crystal, symmetry, method, average distance from the Al site to its 4 nearest neighbors [Å]
ordered In0.75Al0.25P0.75As0.25, Cm, r²SCAN, 2.414
ordered CuAlTe1.5S0.5, C2, GGA-PBEsol, 2.545